DFT results

PBEsol run on HfO2:(Sc,H) in the polar Pca2₁ phase, 6.25% cation-site Sc and 3.12% anion-site H, cell relaxed to zero stress, single Hf30Sc2O62H2 SQS, all units switched together via the tetragonal structure (remark: the same calculation in r2SCAN+rVV10 missed its lab check; real films switch at far lower fields) finished: ideal coercive field from the steepest point of the switching energy profile, forward = 18.0 MV/cm, intrinsic coercive field from the maximum slope of the switching path, backward = 16.9 MV/cm
r2SCAN run on ZrO2:(Sc,H) in the polar Pca2₁ phase, 3.12% cation-site Sc and 1.56% anion-site H, cell relaxed to zero stress, single Zr31ScO63H SQS, all units switched together via the tetragonal structure (remark: the same calculation in r2SCAN+rVV10 missed its lab check; real films switch at far lower fields) finished: ideal coercive field from the steepest point of the switching energy profile, forward = 10.4 MV/cm, intrinsic coercive field from the maximum slope of the switching path, backward = 9.7 MV/cm
r2SCAN+rVV10 run on Ca-Si co-doped wurtzite AlN with 16.7% Ca and 16.7% Si on the cation sites, (0001) film with εxx = εyy = +1% in the film plane, one Al32Ca8Si8N48 SQS supercell, all dipoles reversed together via the layered hexagonal structure (remark: this method missed its lab check; real films switch at far lower fields) finished: ideal coercive field from the steepest point of the switching energy profile, forward = 37.4 MV/cm, intrinsic coercive field from the maximum slope of the switching path, backward = 38.7 MV/cm
r2SCAN+rVV10 run on polar Pca2₁ phase of ZrO2 with 12.5 cat.% Ce, (111) epitaxial film, biaxial strain of -2%, alloy modelled by one Zr28Ce4O64 SQS, spatially uniform switching via a tetragonal structure (remark: this method missed its lab check; real films switch at far lower fields) finished: ideal coercive field from the steepest point of the switching energy profile, forward = 7.9 MV/cm, intrinsic coercive field from the maximum slope of the switching path, backward = 5.5 MV/cm
r2SCAN run on polar orthorhombic (Pca21) Hf0.25Zr0.75O2 with Al on 6.25% of the cation sites and compensating vacancies on 1.56% of the O sites, stress-free, one quasi-random Zr23Hf7Al2O63 cell, uniform polarization reversal with the polar and spacer layers swapping roles (remark: the same calculation in r2SCAN+rVV10 missed its lab check; real films switch at far lower fields) finished: ideal coercive field from the steepest point of the switching energy profile, forward = 6.8 MV/cm, intrinsic coercive field from the maximum slope of the switching path, backward = 3.9 MV/cm
PBEsol run on Sr-Sn co-doped wurtzite AlN with 12.5% Sr and 12.5% Sn on the cation sites, zero stress, one Al36Sr6Sn6N48 SQS supercell, coherent switching path through the planar layered-hexagonal structure (remark: the same calculation in r2SCAN+rVV10 missed its lab check; real films switch at far lower fields) finished: ideal coercive field from the steepest point of the switching energy profile, forward = 36.4 MV/cm, intrinsic coercive field from the maximum slope of the switching path, backward = 37.4 MV/cm
PBEsol run on ZrO2:(Al,H) in the polar Pca2₁ phase, 6.25% cation-site Al and 3.12% anion-site H, zero stress, single Zr30Al2O62H2 SQS, homogeneous polarization switching via Pbcm, O ions crossing the cation planes (remark: the same calculation in r2SCAN+rVV10 missed its lab check; real films switch at far lower fields) finished: ideal coercive field from the steepest point of the switching energy profile, forward = 14.1 MV/cm, intrinsic coercive field from the maximum slope of the switching path, backward = 13.3 MV/cm
r2SCAN+rVV10 run on Sr-Hf co-doped wurtzite GaN with 12.5% Sr and 12.5% Hf on the cation sites, zero stress, one Ga36Sr6Hf6N48 SQS supercell, coherent switching path through the planar layered-hexagonal structure (remark: this method missed its lab check; real films switch at far lower fields) finished: ideal coercive field from the steepest point of the switching energy profile, forward = 29.2 MV/cm, intrinsic coercive field from the maximum slope of the switching path, backward = 28.5 MV/cm
LDA run on wurtzite ZnO with Li on 8.33% of the cation sites and Al on 8.33% of the cation sites, stress-free, one quasi-random Zn40Li4Al4O48 cell, uniform polarization reversal through the layered hexagonal structure (remark: the same calculation in r2SCAN+rVV10 missed its lab check; real films switch at far lower fields) finished: ideal coercive field from the steepest point of the switching energy profile, forward = 15.6 MV/cm, intrinsic coercive field from the maximum slope of the switching path, backward = 14.7 MV/cm
r2SCAN run on polar orthorhombic (Pca21) ZrO2 with uncompensated vacancies on 1.56% of the O sites, (111) film at -2% biaxial strain, Zr32O63 cell, uniform polarization reversal with the polar and spacer layers swapping roles (remark: the same calculation in r2SCAN+rVV10 missed its lab check; real films switch at far lower fields) finished: ideal coercive field from the steepest point of the switching energy profile, forward = 7.7 MV/cm, intrinsic coercive field from the maximum slope of the switching path, backward = 6.0 MV/cm
r2SCAN+rVV10 run on polar orthorhombic (Pca21) ZrO2 with Sc on 12.5% of the cation sites and Mo on 6.25% of the cation sites, mechanically free, single SQS configuration Zr26Sc4Mo2O64, uniform polarization flip, spacer layers turn polar and polar layers turn into spacers (remark: this method missed its lab check; another path to the same state is lower; real films switch at far lower fields) finished: ideal coercive field from the steepest point of the switching energy profile, forward = 10.5 MV/cm, intrinsic coercive field from the maximum slope of the switching path, backward = 12.5 MV/cm
r2SCAN run on Sr-Hf co-doped wurtzite AlN with 8.33% Sr and 8.33% Hf on the cation sites, zero stress, one Al40Sr4Hf4N48 SQS supercell, coherent switching path through the planar layered-hexagonal structure (remark: the same calculation in r2SCAN+rVV10 missed its lab check; real films switch at far lower fields) finished: ideal coercive field from the steepest point of the switching energy profile, forward = 35.2 MV/cm, intrinsic coercive field from the maximum slope of the switching path, backward = 28.8 MV/cm
r2SCAN+rVV10 run on polar o-HfO2 with 6.25% of the cations replaced by Gd and 1.56% of the O sites left vacant as compensation, biaxially strained (+1%) (001) film, single Hf30Gd2O63 SQS, coherent polarization reversal by exchange of the polar and nonpolar spacer layers (remark: this method missed its lab check; real films switch at far lower fields) finished: ideal coercive field from the steepest point of the switching energy profile, forward = 15.6 MV/cm, intrinsic coercive field from the maximum slope of the switching path, backward = 16.2 MV/cm
r2SCAN+rVV10 run on polar orthorhombic (Pca21) ZrO2 with Al on 12.5% of the cation sites and compensating vacancies on 3.12% of the O sites, with the dopants filling adjacent cation planes in turn, normal to the polar phase's c axis, stress-free, Zr28Al4O62 cell, uniform polarization reversal with oxygen crossing the cation planes, through Pbcm (remark: this method missed its lab check; the polar phase is strongly distorted; real films switch at far lower fields) finished: ideal coercive field from the steepest point of the switching energy profile, forward = 14.5 MV/cm, intrinsic coercive field from the maximum slope of the switching path, backward = 14.5 MV/cm
r2SCAN+rVV10 run on polar orthorhombic (Pca21) ZrO2 with Al on 6.25% of the cation sites and Ta on 6.25% of the cation sites, (001) film at 0% biaxial strain, one quasi-random Zr28Al2Ta2O64 cell, uniform polarization reversal with oxygen crossing the cation planes, through Pbcm (remark: this method missed its lab check; real films switch at far lower fields) finished: ideal coercive field from the steepest point of the switching energy profile, forward = 14.7 MV/cm, intrinsic coercive field from the maximum slope of the switching path, backward = 15.6 MV/cm
r2SCAN run on polar orthorhombic (Pca21) Hf0.5Zr0.5O2 with La on 6.25% of the cation sites and Ta on 6.25% of the cation sites, biaxially strained (+2%) (001) film, single Hf14Zr14La2Ta2O64 SQS, coherent polarization reversal by exchange of the polar and nonpolar spacer layers (remark: the same calculation in r2SCAN+rVV10 missed its lab check; real films switch at far lower fields) finished: ideal coercive field from the steepest point of the switching energy profile, forward = 19.4 MV/cm, intrinsic coercive field from the maximum slope of the switching path, backward = 19.8 MV/cm
r2SCAN+rVV10 run on polar o-ZrO2 with 6.25% of the cations replaced by In and 1.56% of the O sites left vacant as compensation, (111)-oriented film at +2% epitaxial strain, biaxial, one Zr30In2O63 special quasirandom structure, uniform switching through the Pbcm phase, oxygen ions passing through the cation planes (remark: this method missed its lab check; real films switch at far lower fields) finished: ideal coercive field from the steepest point of the switching energy profile, forward = 15.4 MV/cm, intrinsic coercive field from the maximum slope of the switching path, backward = 16.1 MV/cm
LDA run on polar o-Hf0.5Zr0.5O2 with 12.5% of the cations replaced by Ga and 3.12% of the O sites left vacant as compensation, (111)-oriented film at +2% epitaxial strain, biaxial, one Hf14Zr14Ga4O62 special quasirandom structure, uniform switching through the Pbcm phase, oxygen ions passing through the cation planes (remark: the same calculation in r2SCAN+rVV10 missed its lab check; the polar phase is strongly distorted; includes an atom's hop to another site; real films switch at far lower fields) finished: ideal coercive field from the steepest point of the switching energy profile, forward = 13.4 MV/cm, intrinsic coercive field from the maximum slope of the switching path, backward = 11.1 MV/cm
r2SCAN run on polar o-Hf0.5Zr0.5O2 with 3.12% of the cations replaced by Sr and 1.56% of the O sites left vacant as compensation, (001) epitaxial film, biaxial strain of -2%, alloy modelled by one Zr16Hf15SrO63 SQS, spatially uniform switching via a tetragonal structure (remark: the same calculation in r2SCAN+rVV10 missed its lab check; real films switch at far lower fields) finished: ideal coercive field from the steepest point of the switching energy profile, forward = 11.1 MV/cm, intrinsic coercive field from the maximum slope of the switching path, backward = 6.8 MV/cm
r2SCAN+rVV10 run on polar o-HfO2 with 6.25% of the cations replaced by Y and 1.56% of the O sites left vacant as compensation, biaxially strained (0%) (001) film, single Hf30Y2O63 SQS, coherent polarization reversal by exchange of the polar and nonpolar spacer layers (remark: this method missed its lab check; real films switch at far lower fields) finished: ideal coercive field from the steepest point of the switching energy profile, forward = 14.4 MV/cm, intrinsic coercive field from the maximum slope of the switching path, backward = 10.6 MV/cm
r2SCAN+rVV10 run on polar o-HfO2 with 12.5% of the cations replaced by Y and 3.12% of the O sites left vacant as compensation, (111)-oriented film at -2% epitaxial strain, biaxial, one Hf28Y4O62 special quasirandom structure, uniform switching through the Pbcm phase, oxygen ions passing through the cation planes (remark: this method missed its lab check; real films switch at far lower fields) finished: ideal coercive field from the steepest point of the switching energy profile, forward = 21.0 MV/cm, intrinsic coercive field from the maximum slope of the switching path, backward = 27.6 MV/cm
r2SCAN run on polar Pca2₁ phase of HfO2 with 6.25 cat.% Ti, (001)-oriented film at +1% epitaxial strain, biaxial, one Hf30Ti2O64 special quasirandom structure, uniform switching through the Pbcm phase, oxygen ions passing through the cation planes (remark: the same calculation in r2SCAN+rVV10 missed its lab check; real films switch at far lower fields) finished: ideal coercive field from the steepest point of the switching energy profile, forward = 17.4 MV/cm, intrinsic coercive field from the maximum slope of the switching path, backward = 17.4 MV/cm
r2SCAN+rVV10 run on polar o-HfO2 with 6.25% of the cations replaced by Tm and 1.56% of the O sites left vacant as compensation, cell relaxed to zero stress, single Hf30Tm2O63 SQS, all units switched together via the tetragonal structure (remark: this method missed its lab check; the tetragonal structure is distorted; real films switch at far lower fields) finished: ideal coercive field from the steepest point of the switching energy profile, forward = 16.8 MV/cm, intrinsic coercive field from the maximum slope of the switching path, backward = 13.2 MV/cm
r2SCAN+rVV10 run on polar Pca2₁ Hf0.5Zr0.5O2 with anion-site N at 3.12% and charge-compensating O vacancies at 1.56% of the O sites, (111) epitaxial film, biaxial strain of 0%, alloy modelled by one Hf16Zr16O61N2 SQS, spatially uniform switching via a tetragonal structure (remark: this method missed its lab check; real films switch at far lower fields) finished: ideal coercive field from the steepest point of the switching energy profile, forward = 12.7 MV/cm, intrinsic coercive field from the maximum slope of the switching path, backward = 9.6 MV/cm
r2SCAN run on Zn-Ti co-doped wurtzite AlN with 16.7% Zn and 16.7% Ti on the cation sites, (0001) film with εxx = εyy = +3% in the film plane, one Al32Zn8Ti8N48 SQS supercell, all dipoles reversed together via the layered hexagonal structure (remark: the same calculation in r2SCAN+rVV10 missed its lab check; real films switch at far lower fields) finished: ideal coercive field from the steepest point of the switching energy profile, forward = 16.5 MV/cm, intrinsic coercive field from the maximum slope of the switching path, backward = 15.9 MV/cm
PBEsol run on polar orthorhombic (Pca21) ZrO2 with Y on 9.38% of the cation sites and V on 9.38% of the cation sites, mechanically free, single SQS configuration Zr26Y3V3O64, uniform polarization flip, spacer layers turn polar and polar layers turn into spacers (remark: the same calculation in r2SCAN+rVV10 missed its lab check; the polar phase is strongly distorted; real films switch at far lower fields) finished: ideal coercive field from the steepest point of the switching energy profile, forward = 4.1 MV/cm, intrinsic coercive field from the maximum slope of the switching path, backward = 4.7 MV/cm
LDA run on In-Lu co-doped wurtzite AlN with 4.17% In and 4.17% Lu on the cation sites, zero stress, one Al44In2Lu2N48 SQS supercell, coherent switching path through the planar layered-hexagonal structure (remark: the same calculation in r2SCAN+rVV10 missed its lab check; real films switch at far lower fields) finished: ideal coercive field from the steepest point of the switching energy profile, forward = 27.1 MV/cm, intrinsic coercive field from the maximum slope of the switching path, backward = 27.1 MV/cm
r2SCAN run on La,Sc-codoped polar orthorhombic (Pca2_1) ZrO2 with La on 3.12% and Sc on 3.12% of the cation sites and compensating vacancies on 1.56% of the O sites, cell relaxed to zero stress, single Zr30LaScO63 SQS, all units switched together via the tetragonal structure (remark: the same calculation in r2SCAN+rVV10 missed its lab check; real films switch at far lower fields) finished: ideal coercive field from the steepest point of the switching energy profile, forward = 8.5 MV/cm, intrinsic coercive field from the maximum slope of the switching path, backward = 4.6 MV/cm
r2SCAN+rVV10 run on polar o-HfO2 with 12.5% of the cations replaced by Gd and 3.12% of the O sites left vacant as compensation, (001) epitaxial film, biaxial strain of 0%, alloy modelled by one Hf28Gd4O62 SQS, spatially uniform switching via a tetragonal structure (remark: this method missed its lab check; real films switch at far lower fields) finished: ideal coercive field from the steepest point of the switching energy profile, forward = 10.2 MV/cm, intrinsic coercive field from the maximum slope of the switching path, backward = 2.2 MV/cm
r2SCAN run on Zn0.67Mg0.33O (wurtzite), Si content 2.08% of cation sites, compensating cation vacancies 2.08% of cation sites, zero stress, one Zn30Mg16SiO48 SQS supercell, coherent switching path through the planar layered-hexagonal structure (remark: the same calculation in r2SCAN+rVV10 missed its lab check; real films switch at far lower fields) finished: ideal coercive field from the steepest point of the switching energy profile, forward = 12.5 MV/cm, intrinsic coercive field from the maximum slope of the switching path, backward = 11.3 MV/cm
r2SCAN run on polar o-Hf0.5Zr0.5O2 with 6.25% of the cations replaced by Ca and 3.12% of the O sites left vacant as compensation, biaxially strained (-2%) (111) film, single Hf15Zr15Ca2O62 SQS, coherent polarization reversal by exchange of the polar and nonpolar spacer layers (remark: the same calculation in r2SCAN+rVV10 missed its lab check; real films switch at far lower fields) finished: ideal coercive field from the steepest point of the switching energy profile, forward = 8.5 MV/cm, intrinsic coercive field from the maximum slope of the switching path, backward = 3.3 MV/cm
PBEsol run on Hf0.5Zr0.5O2:(Al,H) in the polar Pca2₁ phase, 3.12% cation-site Al and 1.56% anion-site H, cell relaxed to zero stress, single Zr16Hf15AlO63H SQS, all units switched together via the tetragonal structure (remark: the same calculation in r2SCAN+rVV10 missed its lab check; real films switch at far lower fields) finished: ideal coercive field from the steepest point of the switching energy profile, forward = 13.1 MV/cm, intrinsic coercive field from the maximum slope of the switching path, backward = 10.3 MV/cm